AsLi3(0001) (space group P6_3/mmc, hexagonal), 15.6 Å film | rev-vdW-DF2 | E_vac − E_VBM: 3.14 eV
Hf4SSe9Ti, nanosheet | HLE17 | E_vac − E_VBM: 7.21 eV
Sn2Te5(010) (space group C2/m, monoclinic), 10.7 Å film | HSE06 | E_vac − E_VBM: 4.79 eV
Al5N6Sc(10-10) (space group P31m, trigonal), 9.6 Å film | LDA | E_vac − E_VBM: 6.17 eV
Ag2S (space group P212121), (001) surface, 7.1 Å film | PBEsol | E_vac − E_VBM: 5.32 eV
CCaFO3Rb(11-20) (space group P-6m2, hexagonal), 5.1 Å film | GAM | E_vac − E_VBM: 5.28 eV
InO6ReSr2(010) (space group P2_1/c, monoclinic), 8.6 Å film | BLYP | E_vac − E_VBM: 3.30 eV
MgB2C2 (space group Pnnm), (001) surface, 8.3 Å film | PBEsol+D3(BJ) | E_vac − E_VBM: 5.12 eV